First-principles data

Calculations on C36H26Cl2N2O8 [P-1] with HSE06 yield a computed bandgap energy of 2.78 eV.
Calculations on LuMgAu2 [Fm-3m] with r2SCAN yield a V/N of 19.6 Å^3/atom.